{"formula": "α-gallia", "sg": "R-3c", "case": "zinc substitutional on gallium, charge +1, 2 unpaired electrons, no free-carrier scattering, 1e20 defects/cm³, 300 K, relaxation-time approximation", "xc": "HSE06 (partly with r2SCAN force constants) + T-matrix and Boltzmann transport", "remark": "the same calculation in r2SCAN missed its lab check on dopants that give free carriers; the defect's scattering is probably a little low; leaves out scattering by the defect's spin or reorientation; the change in the bonds probably reaches beyond the atoms calculated", "phonon frequency at 50% cumulative lattice thermal conductivity [THz]": 2.4, "phonon mean free path at 50% cumulative thermal conductivity [nm]": 51}